DFT results

According to DFT (PBEsol), In$_3$Ga$_2$Al$_2$N$_7$ (space group I$\bar{4}$m2) has an E$_{form}$ of -0.52 eV per atom.
According to DFT (PBEsol), Cs$_3$ReO$_4$ (space group I$\bar{4}$2m) has an E$_{form}$ of -1.67 eV per atom.
At the hybrid DFT (HSE06) level, SrMg$_2$Si$_2$ (space group I4/mmm) (remark: doubtful: it includes the strain energy of another functional's geometry) shows an E$_{form}$ of -0.35 eV per atom.
According to DFT (LDA), MgBi2ZrO6 (space group R-3) has an E$_{form}$ of -2.56 eV per atom.
At the rVV10 level, Hf2TaMoS4Se4 (space group C2/m) (remark: not the ground state) shows an E$_{form}$ of -1.06 eV per atom.
According to rev-vdW-DF2, PtAgCu2 (space group I4/mmm) has an E$_{form}$ of -0.05 eV per atom.
According to DFT (r2SCAN), MgGa$_2$SeS$_2$Te (space group P1) has an E$_{form}$ of -0.91 eV per atom.
At the DFT (r2SCAN) level, PbSb2O6 (space group C2/m) shows an E$_{form}$ of -1.43 eV per atom.
According to MS2, RbKMg2P2 (space group P4mm) (remark: doubtful: it includes the strain energy of another functional's geometry) has an E$_{form}$ of -0.73 eV per atom.
According to TPSS, Au2In3Ag (space group R3m) (remark: doubtful: it includes the strain energy of another functional's geometry) has an E$_{form}$ of -0.11 eV per atom.
According to DFT (PBEsol), ordered Hg$_{0.25}$Zn$_{0.25}$Cd$_{0.5}$Te (space group Pmm2) has an E$_{form}$ of -0.32 eV per atom.
According to r2SCAN+D3(BJ), YHOSe (space group P2$_1$/m) (remark: doubtful: it includes the strain energy of another functional's geometry) has an E$_{form}$ of -2.22 eV per atom.